Calculated properties

| crystal | symmetry | case | method | remark | result |
|---|---|---|---|---|---|
| ordered Hf$_{0.5}$Zr$_{0.5}$O$_{2}$ | Pc, #7 | V$_{\mathrm{O}}$-N$_{\mathrm{O}}$ pair, polar orthorhombic phase, Hf and Zr in alternate (001) planes, charge 0, spin 1/2, on the O site with 1 Hf and 2 Zr at a mean 2.11 Å and the O site with 2 Hf and 2 Zr at a mean 2.19 Å, about C1 symmetry, nucleus: N with 2 Zr at 2.07 to 2.23 Å and 2 Hf at 2.13 to 2.15 Å, part of the defect, 4.47 Å from the atom with the most spin | PBEsol on HSE06 geometries | the sign means little, as η is near 1 | quadrupole coupling eQVzz/h of ¹⁴N -0.64 MHz |
| amorphous 1:3:2 indium-gallium-zinc oxide | - | Ga atom (bonded to 5 O; 3.36 Å from the defect) at interstitial H (charge -1; as H on metal; nearest metals In at 1.8 Å, Ga at 2.7 Å, Ga at 2.7 Å, Zn at 2.8 Å and Zn at 2.9 Å) | r2SCAN meta-GGA | not checked against measurements; a learned potential made the glass; usually not the lowest form at this charge; without the cell's charged background, about 0.2 eV higher per unit of positive charge; with the core hole its sign may differ | initial-state Ga 1s binding-energy shift (relative to its element's mean in the defect-free film) 0.00 eV; initial-state Ga 1s binding-energy shift (relative to the same atom without the defect) 0.00 eV |
| TiN(001)/a-Al$_{2}$O$_{3}$/TiN(001) stack with 5.2 extra O atoms per nm² | - | added O atom (bonded to 5 Ti at 2.06 to 2.25 Å; in the electrode's outer plane) at O on N's site (in the electrode's outer plane) in a stack | PBEsol ΔSCF on r2SCAN geometries | atoms' shifts narrowly missed their lab check; one small model of the interface; the stack has a lower, rebuilt form; the oxide's binding energies are probably too high | core-level O 1s binding energy (from the Fermi level, calibrated to one measured line) 530.67 eV |
| B2 RuZr | - | r2SCAN lattice parameters and atomic positions | HSE06 hybrid DFT | - | mean Fermi velocity 9.15 ×10⁵ m/s |
| the reaction cyclo[CH2CH2CH2CH2CH2CH2CHCH]* → cyclo[CH2CH2CH2CHCH2CH2CHCH]* + H* on Ir(211) | - | - | rev-vdW-DF2 | not checked against measurements | reaction energy (each species adsorbed separately) -0.34 eV |
| gaseous GeOF2⁺ | - | doublet, cation of: difluorooxogermanium | ωB97X-D3(BJ) | - | Ge-O distance 1.733 Å; Ge-F distance (center to ligand) 1.656 Å; F-Ge-F angle 119 degrees; smallest F-Ge-O angle 120 degrees; largest F-Ge-O angle 121 degrees |
| hydroxylated MgO(111), with 13.1 bridging OH per nm² | - | band of the symmetric Mo-O stretch of O bonded to Mo (one mode per cell) at the reacting site after the step O-H* + MoO2Cl2 → O-MoO2Cl* + HCl, 0.9 nm² surface cell | DFT (PBEsol) | such values missed their lab check in r2SCAN+rVV10; the product may have lower forms | harmonic wavenumber 956 cm-1 |
| tantalum monocarbide (TaC) | Fm-3m, #225 | vacancy-mediated migration of Si, C sublattice, paired with V_C, rich limits at the elemental references or the onset of spontaneous vacancy formation, other compounds not considered | optB86b-vdW on r2SCAN geometries | the same calculation in r2SCAN missed its lab check; diffusion in real samples may be far faster | activation energy of diffusion with equilibrium vacancies (Ta-rich) 3.14 eV; activation energy of diffusion with equilibrium vacancies (C-rich) 3.73 eV |
| amorphous HfO$_{2}$ with a surface OH concentration of 6.7 per nm² | - | reaction O-H* + HfCl4 → O-HfCl3* + HCl (first ligand exchange), 1.19 nm² supercell | r2SCAN+rVV10 | one patch of a glass that a learned potential made | H-Cl distance at the transition state (a bond that the reaction forms) 1.68 Å; Hf-O distance at the transition state (a bond that the reaction forms) 2.08 Å; O-H distance at the transition state (a bond that the reaction breaks) 1.09 Å; Hf-Cl distance at the transition state (a bond that the reaction breaks) 3.38 Å; lower bound on the transition state's imaginary frequency 64 cm-1 |
| clean TiN(100) surface | - | reaction Ru(tmm)(CO)3 → Ru(tmm)(CO)2* + CO* (Ru(tmm)(CO)3 = tricarbonyl(trimethylenemethane)ruthenium) at a full inhibitor layer of pivalic acid (bound by tBuCOOH → C5H9O2* + ½ H2; 3.9 per nm²), less one molecule per cell,, surface cell area 1.78 nm² | r2SCAN+rVV10 | not checked against measurements | reaction energy (from the separated reactants to the adsorbed products) 1.70 eV |
| polar orthorhombic (Pca21) HfO2 with uncompensated vacancies on 3.12% of the O sites | - | stress-free, Hf32O62 cell, uniform polarization reversal with oxygen crossing the cation planes, through Pbcm | r2SCAN+rVV10 | - | mean travel of the anions relative to the cations 0.693 Å; effective charge of an anion over its travel -2.05 e |
| adsorbed Co cluster of size n = 4 on Al(111) | - | lowest-energy structure found, unreacted with the surface | r2SCAN+rVV10 | this method missed its lab check; a larger cell may hold a lower, longer shape; rests on an intact structure that is metastable against reacting with the surface | binding energy per atom against isolated adatoms (positive if bound) 0.68 eV; energy to detach one atom as an isolated adatom 0.97 eV; binding energy per atom against free atoms (positive if bound) 3.84 eV; energy to split into adsorbed clusters of 2 and 2 atoms 1.42 eV |
| the gas-phase dissociation MoO(OMe)⁺ → MoO + OCH3⁺ (rearranged) | - | - | ωB97M-V//ωB97X-D3(BJ) | not checked against measurements | dissociation energy at 0 K 4.02 eV |
| bare Ru(0001) | - | ordered monolayer of the phosphonic acid C8H19O3P (R-PO(OH)2 → RPO3H* + ½ H2, R = octyl), 3.17 molecules per nm², 1 per cell | optB88-vdW on rev-vdW-DF2 geometries | not checked against measurements | reaction energy per molecule (from the uncoated surface and the gas, negative if favourable) -2.88 eV |
| Al-substituted, oxygen-deficient TiO$_{2}$ (α-PbO$_{2}$ type, 2 Ti replaced and 1 O removed per 12 f.u.) | - | single SQS, relaxed to zero stress | HSE06 on r2SCAN+rVV10 geometries | the same calculation in r2SCAN+rVV10 missed its lab check; these methods wrongly put other TiO2 phases below rutile; the α-PbO2-type cell's phonons weren't tested | energy relative to the rutile phase 24.0 meV per formula unit |
| distorted, bare (100) slab of cubic TaN | - | surface Ta atom (bonded to 5 N, and to N of the adsorbate; 0.1 Å below the adsorbate-free surface's top heavy atom) beside intact adsorbed N2O, θ = 0.65 nm⁻² | r2SCAN ΔSCF on r2SCAN+rVV10 geometries | its lab check passed, but had no case like this; the thin slab distorts; the surface is metastable, as it has a lower form; the slab is probably too thin, so it may be 0.4 eV off; at best metastable, as a reacted form is lower | core-level Ta 4f7/2 binding-energy shift (relative to the substrate's own line) 0.30 eV; initial-state part of the Ta 4f7/2 shift (relative to the substrate's own line) 0.12 eV; final-state (screening) part of the Ta 4f7/2 shift (relative to the substrate's own line) 0.18 eV |